Compound  Symmetry  System  Theory  Remark  Result
surface reaction SiH2OH_ads → SiHOH_ads + H_ads on single-crystal Mo(321)  -  -  RPBE//rev-vdW-DF2  not checked against measurements  reaction energy with each species adsorbed separately -0.45 eV
F_O defect in a-In-Zn-O (In/Zn = 1/2)  -  O site with bond lengths of 1.95, 2.03 Å (O–Zn) and 2.12, 2.51 Å (O–In) before defect formation, εF at the CBM, μ = ½E(F2) and ½E(O2)  HSE  a learned potential made the glass; not checked against measurements; one site in one model  formation energy of the defect in the +1 charge state -1.53 eV; formation energy of the defect in the -1 charge state 0.41 eV
the gas-phase reaction InCl2I → InCl2 + I  -  -  CCSD(T)//PBE0-D3(BJ)  not checked against measurements  bond dissociation enthalpy, ΔH_298 254.9 kJ mol⁻¹
monoclinic hafnium(IV) oxide  P21/c  Ta in an interstitial position, charge -2, spin 1/2, about C1 symmetry, nucleus: O with 4 Hf at 2.15 to 2.27 Å and 1 Ta at 2.22 Å, 2.22 Å from the atom with the most spin  PBEsol on HSE06 geometries  this charge is never the stable one  isotropic part of the ¹⁷O hyperfine tensor -3.33 MHz; ¹⁷O dipolar hyperfine coupling T (A∥ = a_iso + 2T) -1.87 MHz; Voronoi atomic spin population ρ 0.031 electrons
diamond-cubic germanium  -  substitutional Y, 1E20 defects/cm3 of charge -1, Y relaxes away from the ideal site, phonon scattering by carriers not included  r²SCAN + T-matrix and Boltzmann transport  this method missed its lab check on dopants that give free carriers; rough, as an atom is too loosely held to be harmonic  phonon thermal conductivity at 200 K 26.4 W/(m K); phonon thermal conductivity at 400 K 17.4 W/(m K); phonon thermal conductivity at 600 K 13.3 W/(m K)
low-density amorphous InGaZnO4 (mass density 5.24 g/cm³) containing an H_i defect  -  -1 charge state, OH with O bonded to Zn×2 (1.96/2.16 Å) and In (2.22 Å), d(H···O) = 1.96 Å to the next O  r²SCAN  a learned potential made the glass; this method's wavenumbers just missed their lab check  O-H stretching vibration wavenumber without anharmonic correction 3402 cm-1; oxygen–hydrogen bond length 0.985 angstrom; QB(H) 0.62 e
O vacancy in a stack of orthorhombic Hf0.5Zr0.5O2 between TiN(111) electrodes  -  1.1 Å from the terminating plane of the electrode at interface 1, local bonding 3 Ti + 1 Zr, density per area 6.3×10¹³ cm⁻²  HSE  one site in one model; the oxide holds a little charge at the Fermi level; run without spin; only its sign was checked against measurements  ΔΦB,n (> 0 when the effective work function increases) -0.03 eV
clean TiN(100) vs. a-SiO2 with 4.1 OH/nm²  -  initial uptake of MoOCl4 after the inhibitor acetylacetone (enol) (100 Pa; a full layer wherever it stays), precursor supplied at 10 Pa  transition-state theory on optB88-vdW//r²SCAN+rVV10 (no better than guessing on published processes)  r2SCAN+rVV10 missed its lab check on sticking probabilities; first steps on ideal surfaces, not a film's selectivity; one patch of a glass that a learned potential made; the slab has a lower form; this approach missed its lab check on selectivity; uptake on TiN(100) may be too high  lg of the uptake rate on TiN(100) relative to that on SiO2, at 250 °C 1.1; lg of the uptake rate on TiN(100) relative to that on SiO2, at 400 °C 1.9